Computed values

Y5Ag2In in I4/mcm, neutral Y vacancy (14-fold site), 32-atom cell, from the pure elements
functional: DFT (r2SCAN)
E_f: 1.6 eV

Cd4MnSe4Te in I-4, no. 82, Va_Se^0 center, 30-atom cell, from the pure elements
functional: hybrid DFT (HSE06)
E_f: 3.2 eV

lithium thallium zinc selenide (LiTlZnSe2) in C2/m, no. 12, Tl_Zn^0 center, 30-atom cell, from the pure elements
functional: SOGGA
remark: doubtful: it includes the strain energy of another functional's geometry
E_f: 1.2 eV

In4Ga2P3As3 in P-4m2, neutral In-on-Ga antisite, 24-atom cell, from the pure elements
functional: DFT-LDA
remark: doubtful: it includes the strain energy of another functional's geometry
E_f: 0.1 eV

HgSb2 in P-3m1, neutral O interstitial, 27-atom cell, Sb-rich
functional: hybrid DFT (HSE06)
remark: doubtful: it includes the strain energy of another functional's geometry
E_f: -0.7 eV

Ni-Cu compound NiCu5 in Amm2, no. 38, Va_Cu^0 center (site 1 of 5), 36-atom cell, Ni-rich
functional: DFT (PBEsol)
E_f: 1.5 eV

Pt-Ga-Sn compound Pt12GaSn3 in P4/mmm, no. 123, Va_Sn^0 center (site 2 of 2), 32-atom cell, from the pure elements
functional: PET-OMat-S (machine-learned potential)
E_f: 2.4 eV

YPtAs in P63/mmc, neutral As-on-Pt antisite, 36-atom cell, from the pure elements
functional: hybrid DFT (HSE06)
remark: doubtful: it includes the strain energy of another functional's geometry
E_f: 2.7 eV

As3GaIn7P5 in P3m1, no. 156, Va_P^0 center (site 2 of 5), 48-atom cell, from the pure elements
functional: DFT-LDA
remark: doubtful: it includes the strain energy of another functional's geometry
E_f: 2.7 eV

Ni3Cu in I4/mmm, neutral B interstitial, 32-atom cell, Ni-rich
functional: r2SCAN+rVV10
remark: doubtful: it includes the strain energy of another functional's geometry
E_f: -0.2 eV

copper rhodium oxide (CuRh2O4) in Fd-3m, no. 227, Va_Cu^0 center, 28-atom cell, from the pure elements
functional: hybrid DFT (HSE06)
remark: doubtful: it includes the strain energy of another functional's geometry
E_f: 2.2 eV

ZrTiNb2N4 in P3m1, neutral Ti-on-Zr antisite, 32-atom cell, from the pure elements
functional: PET-OMat-S (machine-learned potential)
E_f: 0.0 eV